Simulation summary

Task: estimate the the relaxation of a second structure type (r²SCAN) result for SnRhNb half-Heusler.
Answer: E$_{g}$ (DFT, PbFCl-type) 0.00 eV